Computed values

When Al3Ga4As7 (aluminum gallium arsenide) (R3m) is calculated with SCAN (remark: doubtful: it includes the strain energy of another functional's geometry), the enthalpy of formation is -0.5 eV per atom.